Calculated properties

1. (010)-oriented ordered Hf₀.₅Zr₀.₅O₂ surface in P2₁/m, #11, film thickness 7.2 Å: DFT-PBE average nearest-neighbor distance ⟨d_NN⟩ 2.018 Å, separation of the film's two opposite outermost atomic planes 5.681 Å, shortest interatomic distance 2.000 Å
2. (112̄0)-oriented InGaPAs surface in R3m, #160, film thickness 6.2 Å: DFT-PBE average nearest-neighbor distance ⟨d_NN⟩ 2.441 Å, separation of the film's two opposite outermost atomic planes 4.644 Å, shortest interatomic distance 2.340 Å